{"formula": "tetragonal SnScSr", "sg": "#129", "case": "(100) face, 4.8 Å thick", "xc": "r²SCAN", "specific surface energy [J/m²]": 0.81}
{"formula": "PtPd4", "sg": "I4/m", "case": "(110) surface, 8.7 Å film", "xc": "GGA-PBEsol", "specific surface energy [J/m²]": 2.04}
{"formula": "hexagonal Zn2Ni6Ge", "sg": "#189", "case": "(10-10) face, 5.9 Å thick", "xc": "PET-OMat-S (machine-learned potential)", "specific surface energy [J/m²]": 1.70}
{"formula": "Cu2ZnSiS3Se", "sg": "Cm", "case": "(010) surface, 3.7 Å film", "xc": "r²SCAN", "specific surface energy [J/m²]": 0.55}